Computed values

[PBEsol] rutile modification of TiO2, (111) film at -2% biaxial strain, space group Cm, the ideal rutile cell's axes a ≤ b (remark: not checked against measurements; functionals disagree on whether it's polar; its symmetry isn't settled; undoped rutile TiO2 comes out much too soft): mean polar displacement of Ti along a = 0.017 Å, mean polar displacement of Ti along b = 0.017 Å, mean polar displacement of Ti along c = 0.017 Å
[r²SCAN+rVV10] (001)-oriented TiO2/GeO2 superlattice in the rutile structure, 3 and 3 cation planes in turn, stress-free, space group Amm2, the ideal rutile cell's axes a ≤ b (remark: not checked against measurements; undoped rutile TiO2 comes out much too soft): mean polar displacement of Ti along a = 0.072 Å, mean polar displacement of Ti along b = 0.072 Å, mean polar displacement of Ti along c = 0.000 Å